r2SCAN+rVV10//rev-vdW-DF2 run on reaction Rh(C2H4)2Cp(g) + 9 O2(g) → Rh(s) + 9 CO2(g) + 13/2 H2(g) (remark: this method missed its lab check, putting depositions too far uphill) finished: electronic reaction energy = -35.31 eV, reaction free energy with each gas at 1 bar (200 °C) = -38.98 eV, reaction free energy with each gas at 1 bar (300 °C) = -39.56 eV, reaction free energy with each gas at 1 bar (400 °C) = -40.16 eV
HSE06 ΔSCF on r2SCAN geometries run on As1 Ga1, oxygen-boron pair (O_As–B_Ga), charge -1, atom: B with 1 O at 1.31 Å and 2 As at 2.13 Å, part of the defect (remark: such values missed their lab check, which had only other elements; one k-point can split like atoms by about 0.3 eV) finished: core-level B 1s binding-energy shift (relative to B on Ga's site at charge 0) = 0.39 eV
ωB97X-D3(BJ) run on gaseous InOBr⁻, doublet, anion of: bromooxoindium finished: In-O distance = 1.947 Å, In-Br distance = 2.670 Å, Br-In-O angle = 119 degrees
scalar-relativistic r2SCAN run on isolated neutral Be–Mg atom pair, most stable electronic state found within the spin-unrestricted approach finished: expectation value of S² (0.05 Å apart) = 2.01, expectation value of S² (0.07 Å apart) = 2.01, expectation value of S² (0.1 Å apart) = 2.01, expectation value of S² (0.125 Å apart) = 2.02, expectation value of S² (0.15 Å apart) = 2.02, expectation value of S² (0.2 Å apart) = 2.02
harmonic transition-state theory on RPBE//rev-vdW-DF2 run on reaction HCl* → Cl* + H* on Ni/Si-terminated NiSi(111) precovered with 3.5 Cl per nm², supercell area of 1.16 nm² finished: log10 of the reaction probability per collision from the gas (300 °C, if the layer doesn't block it) = -7.3
B2GP-PLYP-D3(BJ)//ωB97X-D3(BJ) run on gas-phase dissociation SiH2(NsBu2) → SiH2 + NsBu2 (remark: not checked against measurements) finished: bond dissociation energy at 0 K = 2.96 eV
transition-state theory on optB88-vdW//r2SCAN+rVV10 run on clean molybdenum (110) surface, reaction MoOCl4 → MoOCl3* + Cl* at a full inhibitor layer of acetic acid (bound by AcOH → C2H3O* + O* + ½ H2; 3.9 per nm²), 1.54 nm² supercell, gas pressure 10 Pa (remark: not checked against measurements; from a constrained structure, not a true saddle; with estimated vibrations) finished: log10 of the rate constant of the reaction from the adsorbed state in s⁻¹ (400 °C) = 12.9, log10 of the reaction probability per collision (400 °C) = 0.0
CCSD(T)//ωB97X-D3(BJ) run on the gas-phase protolysis MoO2I2 + HCl → MoO2ClI + HI (remark: the same calculation in ωB97M-V missed its lab check on activation energies; its basis overbinds saddles with such heavy atoms, so the barrier is probably too low) finished: activation enthalpy at 298 K (from separated reactants, singlet path) = 57.3 kJ/mol
r2SCAN+rVV10 on rescaled rev-vdW-DF2 geometries run on O absorbed interstitially just under the Si-terminated Mo3Si(110) surface, 1.5 oxygen atoms per nm², in the most stable of the sites lying 2.15 to 4.3 Å under the surface (remark: the same calculation in rev-vdW-DF2 missed its lab check on pure metals) finished: absorption energy (O taken from gaseous H2O minus H2, negative if exothermic) = 2.50 eV, energy relative to O on the surface = 3.14 eV
r²SCAN run on Ga-Zn-O in the amorphous phase (Ga:Zn at. ratio 5:1), O atom (bonded to 4 Ga; to 3 Ga without the defect; 3.44 Å from the defect) at an O vacancy (charge 0; the missing O was bonded to 3 Ga; nearest metals Ga at 1.5 Å, Ga at 1.6 Å, Ga at 2.2 Å, Ga at 3.4 Å and Ga at 3.7 Å) (remark: not checked against measurements; a learned potential made the glass; with the core hole its sign may differ) finished: initial-state O 1s binding-energy shift (relative to its element's mean in the defect-free film) = -0.31 eV, initial-state O 1s binding-energy shift (relative to the same atom without the defect) = -0.01 eV
HSE06 on r2SCAN+rVV10 geometries run on 8L MoSe2 (AbA BcB CaC AbA BcB CaC AbA BcB stacking), stacking sequence read from the bottom up, capital letters denote anions (remark: not checked against measurements) finished: share of the conduction band minimum on layer 3 from the bottom = 26 %, share of the conduction band minimum on layer 4 from the bottom = 11 %, share of the conduction band minimum on layer 5 from the bottom = 3 %, share of the conduction band minimum on layer 6 from the bottom = 1 %, share of the conduction band minimum on layer 7 from the bottom = 0.00 %, share of the conduction band minimum on layer 8 from the bottom = 0.00 %
PW6B95-D3(BJ)//ωB97X-D3(BJ) run on gas-phase ligand exchange between ScBr3 and AlH(CH3)2 to form ScHBr2 and Al(CH3)2Br (remark: not checked against measurements) finished: reaction enthalpy at 298 K = 52.5 kJ/mol